DFT-PBE gives Pb substituting for Bi (4-fold site) in LuLaPt2Bi2 (space group R3m) (25% Pb) (remark: doubtful) a density of states within about 0.4 eV of the Fermi level of 0.307 states/eV per atom.
DFT-PBEsol predicts that a Cd2AsCl(11-20) slab (space group P3m1) (4.4 Å film) has a surface energy of 0.14 J/m2.
DFT (LDA) predicts that a two-dimensional (2D) nanosheet of TaS2 (space group R-3m) (5 layers) has a density of states within about 0.2 eV of the Fermi level of 0.488 states/eV per atom.
MS2 gives the neutral Si vacancy (site 2 of 8) in Si8Ge7Sn (space group Cm) (48-atom cell) a calculated gap between filled and empty levels of 0.000 eV.
DFT (LDA) predicts that a (11-20) film of MoC (about 7 Å thick, with P for the outermost C) has a work function of 4.77 eV.
PBE0 predicts that C substituting for N (next to 3 Al and 1 Sc) in ScAlN2 (space group R3m) (1 in 14) has a calculated gap between filled and empty levels of 3.184 eV, a net spin moment of the cell of 1 μB and a largest spin moment on one atom of 0.376 μB.
DFT (LDA) gives the (010) surface of orthorhombic NiGe (space group Pnma) (3.5 Å film) a calculated band gap of 0.00 eV.
DFT (LDA) gives the (001) surface of GaSb (space group Pa-3) (3.8 Å film) an ionization potential of 5.18 eV. As measured, GaSb (F-43m) has an ionisation energy of 4.8 eV (photoemission threshold).
DFT-PBE gives neutral antisite Be on the Cr sublattice in Be2Cr (space group P63/mmc) (36-atom cell) (remark: doubtful) a mean outward shift of the defect site's first shell of neighbours of 0.018 Å and a largest shift of a host atom of 0.070 Å.
PET-MAD-S 1.6 (machine-learned potential) predicts that Al4GaP4Sb (space group Cm) has a shear modulus (Hill average) of 42.03 GPa, a Young's modulus (Hill average) of 105.3 GPa, a highest zone-centre vibration of the computed cell of 434.9 cm⁻¹ and an energy of mixing from Ga5P4Sb and Al5P4Sb in the Imm2 structure of 9.295 meV/atom.
DFT-PBEsol predicts that a CoNiSi2(010) slab (space group Pmn21) (10.3 Å film) has a work function of 4.99 eV.
PBE+D3(BJ) predicts that a two-dimensional (2D) nanosheet of NiTiCl6 (space group R3) (1 layer) has an ionization potential of 6.95 eV.